First-principles data

* Ni3Sb in P63/mmc, at 20 GPa: r²SCAN density of states within about 0.2 eV of the Fermi energy 0.652 states/eV per atom